First-principles data

DFT (r2SCAN) gives an oxygen vacancy in a stack of a-HfO₂ between two Ti₃AlC(001) electrodes (in a-HfO₂, 6.1 Å from the outermost atomic plane of the electrode at interface 1, coordinated by 3 Hf, 7.2×10¹³ cm⁻²) (remark: one site in one model; the oxide holds a little charge at the Fermi level) a charge state q(E_F = E_F,electrode) of 0.00 e.
LAK gives V_O in TiN(001)/m-ZrO₂(010)/TiN(001) with 5.5×10¹⁴ cm⁻² extra O (in monoclinic ZrO₂, 4.6 Å from the outermost electrode layer at interface 2, site with 4 Zr nearest neighbours, areal density 9.2×10¹³ cm⁻²) (remark: one site in one model; only metastable here) a charge state q(E_F = E_F,electrode) of 1 e and a number of electrons transferred from the defect to the electrode (Bader) of 0.38.
LAK predicts that TiN(001)/m-HfO₂(010)/TiN(001) stack with 7.5 excess O nm⁻² and an interstitial H (in m-HfO₂, 8.4 Å from the electrode surface plane at interface 1, areal density 9.4×10¹³ cm⁻²) (remark: one site in one model) has a charge state q(E_F = E_F,electrode) of 1 e, a number of electrons transferred from the defect to the electrode (Bader) of 0.38 and a net Bader charge of the H atom of 0.59 e.
DFT (r2SCAN) predicts that H_i in an a-Al₂O₃ stack with TiN(001) electrodes on both sides (z = 7.4 Å from the electrode's outer plane, interface 1, within a-Al₂O₃, 8.6×10¹³ cm⁻²) (remark: one site in one model) has a charge state q(E_F = E_F,electrode) of -1 e, a number of electrons transferred from the defect to the electrode (Bader) of -0.67, a net Bader charge of the H atom of -0.78 e and a closest-neighbor bond length of the H atom, to Al of 1.62 Å.